Task: estimate the ωB97X-D3(BJ) result for gaseous LaEtCl2⁺ (doublet, cation of: dichloro(ethyl)lanthanum).
Answer: Hirshfeld charge on the La atom 1.11 e, Hirshfeld charge on the ethyl ligand 0.35 e, Hirshfeld charge on each Cl atom -0.23 e, Hirshfeld spin population on the La atom 0.14, Hirshfeld spin population on the ethyl ligand 0.85 and Hirshfeld spin population on each Cl atom 0.01

Q: What does ωB97X-D3(BJ) give for gaseous La(OH)⁻ (doublet, anion of: hydroxolanthanum)?
A: The Hirshfeld charge on the La atom is -0.62 e, the Hirshfeld charge on the hydroxo ligand is -0.38 e, the Hirshfeld spin population on the La atom is 0.99 and the Hirshfeld spin population on the hydroxo ligand is 0.01.